Simulation summary

Formula & Space group & Theory & Result \\
\hline
C12H12Cl3N2Sb & P-1, No. 2 & r2SCAN+rVV10 & electron effective mass m* 2.20 m₀ \\
Mg8Pd2Zn & Cm, No. 8 & r²SCAN & CIE L* 90; colour parameter a* -1; yellowness (b*) 1; chroma (C*ab) 2 \\
HfZr2Rh2CuAl3 & Amm2, No. 38 & r²SCAN & N_5d(EF) of Hf in states/(eV·Hf atom) 0.33; N_4d(EF) of Zr in states/(eV·Zr atom) 0.39; N_4d(EF) of Rh in states/(eV·Rh atom) 0.29; N_3d(EF) of Cu in states/(eV·Cu atom) 0.045; N_3p(EF) of Al in states/(eV·Al atom) 0.14 \\
BaAsF5 & Pbcm & r²SCAN & F 2p orbital occupancy per atom 5.7; normalized first moment of the occupied F 2p projected density of states about the VBM -3.21 eV \\
MnO(OH) & Pnma & r2SCAN+U & Weiss constant θ -162 K \\
La2Co3IrAs4 & P-4m2, No. 115 & r²SCAN & principal EFG component Vzz at the La site -2.51 ×10²¹ V/m²; η of the EFG at La 0.98; magnitude of the La quadrupole coupling constant 12.5 MHz; highest pure quadrupole resonance frequency of lanthanum 2.40 MHz \\
YAtCl2 & C2/m, No. 12 & r2SCAN+rVV10 & formation energy from the elements -2.22 eV per atom \\
Sr5NbN5 & Pbcm, No. 57 & HSE & calculated VBM–CBM gap 2.08 eV \\
SrAgMgF6 & P42nm, No. 102 & r²SCAN & shortest Mg–F bond length 1.95 Å; shortest Ag–F bond length 2.11 Å; shortest Sr–F bond length 2.32 Å \\
AgBiMnCl6 & P-31c, No. 163 & r2SCAN+U+rVV10 & magnitude of the spin contribution to the manganese magnetic moment in the presence of SOC 4.49 μB \\
ZrMnAs2 & P4/nmm & r²SCAN & DOS(EF) 0.41 per eV per atom \\
MnInF3 & Pm-3m & r2SCAN+U & avg. spin mag. moment per Mn (own + induced) 5 μB \\